Simulation summary

r2SCAN+rVV10 predicts that CuAuF5 (C2/c) has a Cu-projected mean phonon frequency of 204 cm⁻¹, an Au-projected mean phonon frequency of 141 cm⁻¹ and a F-projected mean phonon frequency of 324 cm⁻¹.
DFT (r2SCAN) predicts that Zn3Al2S6 (R3) has a Zn-projected mean phonon frequency of 147 cm⁻¹, an Al-projected mean phonon frequency of 329 cm⁻¹ and a S-projected mean phonon frequency of 267 cm⁻¹.